Formula	System	Functional	Mean Bader charge (added F bonded to 3 Mo) [e]	Mean F-Mo bond length (added F bonded to 3 Mo) [Å]
initially bare Mo(110), after adsorbing 3.6 F per nm²	0.84 nm² cell	r2SCAN+rVV10	-0.76	2.235